Simulation summary

Calculations on Hf2V7C6 (P1) with r²SCAN yield an E_form of -0.64 eV/atom.
Calculations on Pd2NiSn (P4/nmm, tetragonal) with HSE06 (remark: without LO-TO splitting) yield a maximum zone-center phonon frequency (no LO-TO splitting) of 227 cm⁻¹.
Calculations on wolframite-type ScTaO4 with HSE06 yield a calculated minimum direct band gap of 5.779 eV.
Calculations on Cu2TiSe2Te (Imm2) with HSE06 (remark: doubtful: it includes the strain energy of another functional's geometry) yield an E_form of -0.58 eV/atom.